compound; space group; case; functional; remark; result
CSe2 (carbon diselenide); P-3m1; -; rev-vdW-DF2; -; "density of states within about 0.2 eV of the Fermi energy 0.618 states/eV per atom; average vF 5.816 10⁵ m/s; ΔE relative to R-3c 585.7 meV per atom"
Ba2MnMoO6; P4/mmm; -; PBEsol+DMFT; -; "highest long-lived on-site d-electron moment in the paramagnetic (PM) phase 4.103 μ_B; maximum short-time (τ = 0) d-shell moment 4.193 μ_B"
In3Se2S; P3m1; -; PET-OMat-S+D3(BJ) (machine-learned potential); -; lowest Γ-point phonon frequency excluding acoustic modes (imaginary reported as negative) 13.50 cm⁻¹
WRu4; I4/m; -; PBEsol+DMFT; -; "highest long-lived on-site d-electron moment in the paramagnetic (PM) phase 0.113 μ_B; maximum short-time (τ = 0) d-shell moment 1.567 μ_B; quasiparticle mass enhancement 1.172"
famatinite-type Cu3AsSe4; -; applied [100]–[001] shear of +1.8%; HSE06 hybrid DFT; -; density of states within about 0.2 eV of the Fermi energy 0.057 states/eV per atom
CsKTeSe; P3m1; -; DFT (PBEsol); -; average volume per atom 41.7 Å³ per atom
TaRh; Pm-3m; -; DFT (PBEsol); without LO-TO splitting; highest Γ-point phonon frequency 103 cm⁻¹
Cr2B; Fddd; +4.5% uniaxial strain along [100]; r2SCAN+rVV10; doubtful: the average over energy may be far from the value at the Fermi level itself, and can even change the other way; density of states within about 0.4 eV of the Fermi energy 0.765 states/eV per atom
C10H10F6IN2P; C2/m; under biaxial strain of -1.5% in the (100) plane; r2SCAN+D4; -; theoretical band gap 3.83 eV
Ta2MoCo9; R3m; -; MACE-MPA-0 (machine-learned potential); -; average volume per atom 12.0 Å³ per atom
YSF (yttrium fluorosulfide); P6_3/mmc; -; SevenNet-0 (machine-learned potential); -; ΔEf -2.97 eV/atom
Hf2Co3NiSi4; P-4m2; -; PET-OMat-S (machine-learned potential); -; "elastic constant C44 99.01 GPa; νH 0.289; polycrystalline P-wave velocity 5.872 km s⁻¹; polycrystalline transverse sound velocity 3.201 km s⁻¹; θD from the mean sound velocity 447.5 K"
Au7Pt; I4/mmm; -; HSE06 hybrid DFT; -; density of states within about 0.2 eV of the Fermi energy 0.292 states/eV per atom
Mn3CoGa4; P4/mmm; -; DFT (PBEsol); -; "density of states within about 0.2 eV of the Fermi energy 0.447 states/eV per atom; spin polarisation near the Fermi level -22.31 %; maximum spin magnetic moment on a single atom 2.424 μ_B"
B2Al4As5P; P3m1; -; DFT (PBEsol); doubtful: the gap is so narrow that the bands may be inverted; directionally averaged hole effective mass (harmonic mean) 0.234 m_0
UPd2Si2; I4/mmm; -; DFT-LDA; -; ΔEf -0.60 eV/atom